Computed values

According to r2SCAN, silver copper oxide (AgCuO₂) [C2/m, No. 12] has an absorption cross section per unit volume of a small sphere in water from 400 to 700 nm of 18 μm²/μm³ and an absorption cross section per unit volume of a small sphere in water from 700 to 1350 nm of 5.9 μm²/μm³.